Computed values

- La5AuSe4 (Immm, #71), (011) slab, terminated by half a layer of Au, with La beneath: r2SCAN+rVV10 half the trace of the surface stress tensor (tensile positive) 0.7 N/m